Calculated properties

Calculations on the (112̄0) surface of hexagonal Cu6 In1 Sn1 (P6̄m2, no. 187) (film 5.4 angstroms in thickness) with HISS yield a work function of 4.45 eV.

With DFT-HSE06, we obtain for orthorhombic Al1 Au3 Ga2 (Pmmn, no. 59) a density of states within about 0.4 eV of the Fermi level of 0.253 states/eV per atom.

With DFT-PBEsol, we obtain for hexagonal P1 Sb2 Sc6 (P6̄2m, no. 189) a density of states within about 0.4 eV of the Fermi level of 1.208 states/eV per atom.

With PET-OMat-S+D3(BJ) (machine-learned potential), we obtain for Hf2TiS3Se3 (R3) a volume of 21.8 Å³ per atom.

Calculations on the point defect As_Ta in gamma′-TaCo₃ (on 1 of 8 sublattice sites) with DFT-HSE06 (remark: doubtful: it includes the strain energy of another functional's geometry) yield a substitution energy of 1.19 eV.

With DFT-HSE06, we obtain for the (001) surface of tetragonal Au2 Y1 (I4/mmm, no. 139) (film 13.4 angstroms in thickness) (remark: doubtful: it includes the strain energy of another functional's geometry) a surface energy of 1.37 J/m².

Calculations on a thin film exposing the (110) face of Cs1 S3 Sn1 (thickness ≈ 7 Å) with DFT (LDA) yield an ionization energy of 5.28 eV.

With DFT-PBEsol, we obtain for the (010) surface of monoclinic Be2 Mg1 S3 (Cc, no. 9) (film 5.5 angstroms in thickness) a calculated band gap of 2.79 eV.

With rVV10, we obtain for orthorhombic ordered Sn₀.₅Ge₀.₅Te (Pmc2₁, no. 26) a volume of 32.0 Å³ per atom.

Calculations on monoclinic Cs2 Se1 Sn1 Te3 Zn1 (Cm, no. 8) with DFT-PBEsol yield a volume of 35.4 Å³ per atom.

Calculations on Sn6Ge5Si (P3m1) with DFT-PBEsol yield a density of states within about 0.4 eV of the Fermi level of 0.203 states/eV per atom.

Calculations on hexagonal Ag1 Au1 Ba2 Sb2 (P6̄m2, no. 187) with rVV10 yield a density of states within about 0.4 eV of the Fermi level of 0.181 states/eV per atom.